Simulation summary

formula  symmetry  case  method  volume per atom [Å³ per atom]
RbK2ScCl6  R-3  +1% [11-20] uniaxial strain  r2SCAN+D3(BJ)  31.3
Mg2Y3In  P-3m1  -  DFT (r2SCAN)  27.0